DFT results

* β-Ga2O3 (C2/m) with V on 8.33% of the Ga sites (3.2×10²¹ cm⁻³), periodic array of neutral dopants, site beside 6 O, at the undoped r2SCAN lattice, no spin-orbit coupling: HSE06 on r2SCAN geometries (remark: not checked against measurements) average energy above E_V of the second-lowest minority-spin V d-derived level in the CB 7.30 eV, bottom of the second-lowest minority-channel V d state in the conduction band, referenced to the valence band top 6.76 eV, E_top of the second-lowest minority-spin V-d resonance in the conduction band, relative to the valence-band maximum 8.09 eV, fractional occupancy of the second-lowest V d-derived level in the conduction band, minority spin 0.0 %, fraction on V of the second-lowest minority-spin V d level in the conduction band 65 %